* AgLaSrSTe2 (space group Cmcm, no. 63): PET-OMAD-S (machine-learned potential) modulus of rigidity (Hill average) 23.85 GPa, Young's modulus (Voigt–Reuss–Hill average) 60.17 GPa, polycrystalline Poisson's ratio ν (Hill average) 0.262, longitudinal acoustic velocity (polycrystalline average) 3.482 km s⁻¹, aggregate shear-wave velocity VS 1.978 km s⁻¹, Debye temperature ΘD from the average sound velocity 215.0 K
* NiMnCo2Fe6 (space group P4mm, no. 99): MACE-MPA-0 (machine-learned potential) modulus of rigidity (Hill average) 80.87 GPa, Young's modulus (Voigt–Reuss–Hill average) 208.8 GPa, C11 225.5 GPa, C12 149.5 GPa, C13 136.6 GPa, C33 204.3 GPa